Q: What does r2SCAN+rVV10 give for Fm-3m CaF2(110) on P63mc MoN(10-10) (remark: an idealized interface; this method failed its lab check)?
A: The inverse interfacial capacitance density including ionic relaxation is -2.3 m²/F and the added EOT (electronic + ionic response) is -0.8 Å.

Task: estimate the r2SCAN+rVV10 result for I4/mmm BaO2(110) on Pc Ag2ZnSiO4(010).
Answer: work of separation W_sep 0.93 J m⁻², shortest nearest-neighbour distance across the interface 2.00 Å and interface dipole potential step ΔV -1.86 eV

Q: What does HSE give for interstitial fluorine segregated at the NiGe(010)/Ge(001) interface (1.55×10¹⁴ per cm²) (remark: another sort of site lies lower; a lone dopant may differ; an idealized interface; the same calculation in r2SCAN failed its lab check)?
A: The energy change on moving from the main interface site to an interstitial site in the bulk of germanium is 0.92 eV, the interfacial interstitial energy relative to the main interface site is 0.00 eV, the relative energy E_rel at the germanium site in the 1st atomic plane of NiGe (main interface site taken as zero) is -0.80 eV and the energy of an interstitial in NiGe away from the interface, relative to the main interface site is 2.29 eV.

Q: What does HSE06 + SOC give for AlAs0.5625P0.4375/AlAs0.1875P0.8125 on Al0.125Ga0.875P(001)?
A: The conduction band offset (second layer relative to the first layer) is -0.058 eV, the valence band offset (first layer relative to the second layer) is 0.282 eV, the theoretical bandgap of the first layer is 1.813 eV and the theoretical bandgap of the second layer is 2.037 eV.

Task: estimate the r2SCAN+rVV10 with HSE06 band edges result for Pt(111) on Al2O3(0001) (corundum structure).
Answer: n-SBH 6.22 eV

Task: estimate the r2SCAN+rVV10 with HSE06 band edges result for fcc Al(100)/tetragonal Cu2ZnSnSe4(100) (remark: this method failed a lab check: a barrier's change between two metals on one substrate).
Answer: n-SBH 0.20 eV and p-SBH 0.57 eV

Q: What does r2SCAN+rVV10 give for Cmcm NiB(010) on Fm-3m Na2Te(110) (remark: this method failed a lab check: work of separation)?
A: The work of separation W_sep is 0.76 J m⁻².

Task: estimate the r2SCAN with HSE06 band edges result for the Zr2Ni/4H-SiC(000-1) interface (remark: this method failed its lab check).
Answer: n-SBH 2.11 eV and p-SBH 1.03 eV